First-principles data

[HSE06 hybrid DFT] alpha-V2O5, Mn-on-vanadium substitution, substituted fraction x = 1/8 (remark: doubtful: it includes the strain energy of another functional's geometry): ΔE_sub = 5.1 eV
[DFT-LDA] (0 1 0) Cu2SiTe3 surface (Cc, #9), 6.2 Å slab: calculated band-gap energy = 0.0 eV
[rev-vdW-DF2] Ti2MnIr2CuGa2 (P-4m2): average DOS within approximately ±0.4 eV of the Fermi level = 0.380 states/eV per atom
[HISS] Zr3Fe3NiGe2 (P31m, #157): average DOS within approximately ±0.4 eV of the Fermi level = 0.278 states/eV per atom, spin polarization around the Fermi energy = 11.75 %, largest local magnetic moment (spin contribution) = 3.260 μB
[r2SCAN meta-GGA] Sc5PS4 (Immm), neutral S vacancy (site 2 of 2), 30-atom cell, from the pure elements: formation energy = 4.3 eV
[HSEsol] (11-20) Eu2H3Br surface (P-3m1, #164), 7.9 Å slab: calculated band-gap energy = 1.6 eV
[r2SCAN meta-GGA] MgHg2Zn2Te5 (R3m, #160), Ga-on-Hg substitution (site 1 of 2), substituted fraction x = 1/8: calculated widest band gap in the vicinity of the Fermi level = 0.479 eV, calculated E_LUMO − E_HOMO = 0.000 eV
[r2SCAN meta-GGA] BaGe7As6P6 (P-1, #2) (remark: doubtful): electron effective mass = 0.55 m0
[r2SCAN meta-GGA] (10-10) Sc2Mn3Ge surface (P6_3/mmc, #194), 4.2 Å slab: average DOS within approximately ±0.2 eV of the Fermi level = 0.779 states/eV per atom, spin polarization around the Fermi energy = 34.07 %, largest local magnetic moment (spin contribution) = 3.820 μB
[DFT (PBEsol)] Co5NiCu2 (Pmm2, #25), neutral Co vacancy (next to 8 Co and 4 Cu), relative to the pure elements, supercell of 32 atoms: formation energy = 1.6 eV
[r2SCAN+SOC] B2 CoSi: average DOS within approximately ±0.4 eV of the Fermi level = 0.512 states/eV per atom, largest local magnetic moment (spin contribution) = 0.938 μB, maximum absolute local orbital moment = 0.017 μB
[DFT (PBEsol)] (1 0 0) InGa5N6 surface (C2, #5), 4.9 Å slab: surface energy γ = 1.9 J m⁻²